reaction Ru(EtCp)2* → Ru(EtCp)* + (EtCp)* on Ru/Si-terminated CsCl-type RuSi(110) by rev-vdW-DF2 (remark: the saddle is mainly another motion than the bond's breaking) => length of the breaking Ru-C bond in the transition state 2.28 Å, ν_imag of the transition state (magnitude, slab frozen) 133 1/cm, total net Bader charge of the adsorbed species in the TS geometry 0.12 e, ZPE(TS) − ZPE(reactant state) -0.13 eV